With rev-vdW-DF2//r2SCAN+rVV10, we obtain for the reaction SiCl4 → SiCl3* + Cl* (opening one of the surface's Si-O bonds) on a-SiO2 in the dried state (surface concentration of free OH: 1.4/nm²) with Si sites that are strained and exposed (1.45 nm² cell) (remark: not checked against measurements; one patch of a glass that a learned potential made; the slab has a lower form) a reaction energy (from the separated reactants to the adsorbed products) of -1.23 eV.
With optB88-vdW//rev-vdW-DF2, we obtain for BCl* → B* + Cl* on Mo(321) (remark: not checked against measurements) a reaction energy (each species adsorbed separately) of -0.80 eV.
Calculations on the reaction Rh(cod)(Cp)* + O* → Rh(cyclo[CH2CH2CHCHCH2CHCHCH])(Cp)* + OH* on Rh(111) (cod: 1,5-cyclooctadiene) with rev-vdW-DF2 (remark: this method puts whole depositions too far uphill; a bond is so stretched that an adsorbate may be little more than its pieces) yield a reaction energy (each species adsorbed separately) of -1.27 eV.
With r2SCAN+rVV10, we obtain for the reaction MoCl5 → MoCl4* + Cl* at a full inhibitor layer of dichlorodimethylsilane (bound by SiMe2Cl2 → SiC2H6* + 2 Cl*; 2.0 per nm²) on bare (110) face of tungsten (1.48 nm² cell) (remark: not checked against measurements; the inhibitors move aside, over an unknown barrier) a reaction energy (from the separated reactants to the adsorbed products) of -4.16 eV.
With r2SCAN+rVV10, we obtain for the reaction HfCp(NMe2)3 → C11H22HfN3* + H* (by C-H scission; HfCp(NMe2)3 = (cyclopentadienyl)tris(dimethylamido)hafnium) at a full inhibitor layer of ethanethiol (bound by EtSH → C2H5S* + ½ H2; 6.3 per nm²) on bare (0001) face of ruthenium (1.57 nm² cell) (remark: not checked against measurements; a product has no bond to the surface, and might desorb) a reaction energy (from the separated reactants to the adsorbed products) of 0.50 eV.
With RPBE//rev-vdW-DF2, we obtain for the conversion of adsorbed NH3 and adsorbed chlorine into adsorbed NH2 and adsorbed HCl on Cu(111) (remark: not checked against measurements) a reaction energy (each species adsorbed separately) of 1.47 eV.
With ωB97M-V//r2SCAN+rVV10, we obtain for the reaction N-H* + PCl3 → N-PCl2* + HCl on a-Si3N4 with an areal density of 4.3 per nm² for NH2 and 4.3 per nm² for NH (1.16 nm² cell) (remark: not checked against measurements; its edge-sharing tetrahedra may be unusually reactive; one patch of a glass that a learned potential made; the adsorbed by-product has given its proton to another atom; the slab has a lower form) a reaction energy (from the separated reactants to the adsorbed products) of -2.05 eV and a desorption energy of the gaseous product of 1.26 eV.
Calculations on the reaction SiCH3* → CH3* + Si* on Si-terminated tetragonal MoSi2(112) with RPBE//rev-vdW-DF2 (remark: not checked against measurements; the surface itself rearranges) yield a reaction energy (each species adsorbed separately) of -0.43 eV.
With RPBE//rev-vdW-DF2, we obtain for conversion of surface-bound cyclo[CCCH2CH2CCCH2CH] to cyclo[CCCH2CHCCCHCH2] by O adatoms, with OH* as co-product, on Ir(211) (remark: not checked against measurements) a reaction energy (each species adsorbed separately) of 0.18 eV.
Calculations on the etch step (*Si)2(*SiF)SiF + F2(g) → (*Si)(*SiF)SiF2 + *SiF (F2 breaking the Si-Si back bond) on Si(100)-(2×1), with one F on each dimer atom (1.18 nm² cell) with rev-vdW-DF2//r2SCAN+rVV10 (remark: not checked against measurements) yield a reaction energy (from the separated reactants to the product) of -6.79 eV.
With optB88-vdW//r2SCAN+rVV10, we obtain for the reaction CF3C2H4SH → C3H4F3S* + H* (by S-H scission) on amorphous Al2O3 with 7.2 OH/nm² (1.11 nm² cell) (remark: not checked against measurements; one patch of a glass that a learned potential made; the slab has a lower form) a reaction energy (from the separated reactants to the adsorbed products) of -0.73 eV.
With rev-vdW-DF2, we obtain for the reaction AlH(EtCp)* → Al(EtCp)* + H* on Al/Ir-terminated IrAl(110) (remark: this method puts whole depositions too far uphill) a reaction energy (each species adsorbed separately) of -0.51 eV.
Calculations on the elementary step N(CH3)2* + NH3* → HN(CH3)2* + NH2* on Hf/N-terminated HfN(100) with RPBE//rev-vdW-DF2 (remark: not checked against measurements; the program warned about an electronic state) yield a reaction energy (each species adsorbed separately) of 0.22 eV.
Calculations on the reaction O-[C8H11O2Si]* + Hf(NMe2)4 → O-Hf(NMe2)3* + [C8H11O2Si]NMe2* (Hf(NMe2)4 = tetrakis(dimethylamido)hafnium) at a full inhibitor layer of trimethoxy(phenyl)silane (bound by SiPh(OMe)3 + H* → SiC8H11O2* + CH4O; 2.5 per nm²), less one molecule per cell, on amorphous HfO2 with 6.7 OH/nm² (1.19 nm² cell) with rev-vdW-DF2//r2SCAN+rVV10 (remark: not checked against measurements; one patch of a glass that a learned potential made; the reference layer relaxed to a lower form) yield a reaction energy (from the separated reactants to the adsorbed products) of 0.39 eV.
Calculations on C2_ads → 2 C_ads on Al3Sc(111) (Al/Sc-term.) with r2SCAN+rVV10//rev-vdW-DF2 (remark: not checked against measurements; the surface itself rearranges; an adsorbed atom has sunk below the surface) yield a reaction energy (each species adsorbed separately) of -0.44 eV.
Calculations on I atom transfer from adsorbed TaI5 to the Al-terminated Al3Ta(110) surface, leaving TaI4* with RPBE//rev-vdW-DF2 (remark: this method puts whole depositions too far uphill) yield a reaction energy (each species adsorbed separately) of -1.33 eV.
Calculations on the reaction MoNF5* → MoF5* + N* on Mo/N-terminated β-Mo2N(001) with rev-vdW-DF2 (remark: this method puts whole depositions too far uphill) yield a reaction energy (each species adsorbed separately) of -1.45 eV.
With RPBE//r2SCAN+rVV10, we obtain for the etch step *AlH2 + *H → AlH3(g) (the Al is an adatom, and takes H from the terrace) on Al(111) with 3.6 H per nm² on its terrace (1.10 nm² cell) (remark: not checked against measurements) a reaction energy (to the separated products) of 0.18 eV, a reaction energy (to the adsorbed products, before desorption) of -0.48 eV, a desorption energy of the gaseous product of 0.67 eV, a reaction energy (to the adsorbed product in its lowest form found) of -0.54 eV and a desorption energy of the gaseous product (from its lowest adsorbed form found) of 0.72 eV.
Calculations on H atom transfer from adsorbed SiHCl2 to the Si-terminated NiSi2(111) surface, leaving SiCl2* with optB88-vdW//rev-vdW-DF2 (remark: not checked against measurements) yield a reaction energy (each species adsorbed separately) of 0.21 eV.
With RPBE//r2SCAN+rVV10, we obtain for the reaction SiMe3(NMe2) → SiC5H15N(H)* (in which the surface's O-H bond parts, with what it took from the surface in brackets; SiMe3(NMe2) = (dimethylamino)trimethylsilane) on non-crystalline RuO2 skin on Ru(0001) carrying 3.8 OH groups per nm² (native oxide of ruthenium, modelled) (1.57 nm² cell) (remark: not checked against measurements; its electronic state is in doubt; one patch of a glass that a learned potential made) a reaction energy (from the separated reactants to the adsorbed products) of 0.03 eV.
Calculations on the reaction AlH2Br* → AlH2* + Br* on Al-terminated γ-TiAl(110) with rev-vdW-DF2 (remark: this method puts whole depositions too far uphill; a bond is so stretched that an adsorbate may be little more than its pieces) yield a reaction energy (each species adsorbed separately) of 0.42 eV.
Calculations on the reaction O-H* + O-Zr(NMe2)3* → (O)2Zr(NMe2)2* + HNMe2 (later ligand exchange; following O-H* + Zr(NMe2)4 → O-Zr(NMe2)3* + HNMe2; the grafted Zr is bonded to one O and one OH of the surface) on amorphous InGaZnO4 with 6.9 OH/nm² (1.16 nm² cell) with HSE06-D3(BJ)//r2SCAN+rVV10 (remark: not checked against measurements; may be largely strain; one patch of a glass that a learned potential made; other bonds change too) yield a reaction energy (to the separated products) of 0.06 eV, a reaction energy (to the adsorbed products, before desorption) of -0.83 eV and a desorption energy of the gaseous product of 0.89 eV.